Computed values

Compound & System & Theory & Remark & Result \\
\hline
S atom occupying a grain-boundary interstice in hcp Ru, asymmetric 70° boundary, (10 -6 -4 1)/(8 -6 -2 -9) & site 1 of 76, sorted from most to least stable with an ML potential, 0.99 solute atoms nm⁻² & LAK + Landauer transport & the same calculation in r2SCAN missed its lab check on pure metals' clean boundaries & solute contribution to the specific grain boundary resistance 0.034 fΩ m²; resistance-area product 0.799 fΩ m²; mean reflection coefficient for electrons arriving from the (10 -6 -4 1) grain 53.0 %; mean reflection coefficient for electrons arriving from the (8 -6 -2 -9) grain 58.6 %; Landauer conductance divided by cross-sectional area 0.6985 ×10¹⁵ S/m² \\
Ni solutes at the symmetric Σ11 (113)[1-10] tilt boundary in fcc Rh & occupying Rh lattice sites, 8.35 solutes per nm² & LDA + Landauer transport & the same calculation in r2SCAN missed its lab check on pure metals' clean boundaries; what a magnetic solute adds depends strongly on the functional; the functionals differ on the solute's moment; may not be converged; its magnetic state is unsure & solute contribution to the specific grain boundary resistance 0.079 fΩ m²; resistance-area product 0.280 fΩ m²; ⟨R⟩, average electron reflection probability 39.7 %; Landauer conductance divided by cross-sectional area 1.419 ×10¹⁵ S/m² \\
interstitial N at the Σ5(210)[001] STGB in CsCl-type NiAl & segregant areal density 2.73 nm^-2 & LAK + Landauer transport & the same calculation in r2SCAN missed its lab check on pure metals' clean boundaries; may not be converged & solute contribution to the specific grain boundary resistance 0.244 fΩ m²; resistance-area product 1.10 fΩ m²; ⟨R⟩, average electron reflection probability 52.6 %; Landauer conductance divided by cross-sectional area 0.4800 ×10¹⁵ S/m² \\
Cl solutes at the symmetric Σ11 (332)[1-10] tilt boundary in fcc Cu & occupying Cu lattice sites, 0.83 solutes per nm² & r²SCAN + Landauer transport & this method missed its lab check on pure metals' clean boundaries; may not be converged & solute contribution to the specific grain boundary resistance 0.091 fΩ m²; resistance-area product 0.273 fΩ m²; ⟨R⟩, average electron reflection probability 23.5 %; Landauer conductance divided by cross-sectional area 0.8586 ×10¹⁵ S/m² \\
Al-site Cu in the Σ5 (310)/[001] symmetric tilt GB of RuAl with the CsCl structure & segregant areal density 3.55 nm^-2 & r²SCAN + Landauer transport & this method missed its lab check on pure metals' clean boundaries; may not be converged & solute contribution to the specific grain boundary resistance 0.25 fΩ m²; resistance-area product 2.64 fΩ m²; ⟨R⟩, average electron reflection probability 77.5 %; Landauer conductance divided by cross-sectional area 0.2935 ×10¹⁵ S/m² \\
titanium impurity in the Σ = 5 (001) twist grain boundary of bcc molybdenum & occupying Mo lattice sites, 1.01 solutes per nm² & r²SCAN + Landauer transport & this method missed its lab check on pure metals' clean boundaries; the solute hardly binds there; the solute's site lies off the boundary plane; may not be converged & solute contribution to the specific grain boundary resistance 0.010 fΩ m²; resistance-area product 1.13 fΩ m²; ⟨R⟩, average electron reflection probability 58.2 %; Landauer conductance divided by cross-sectional area 0.5168 ×10¹⁵ S/m² \\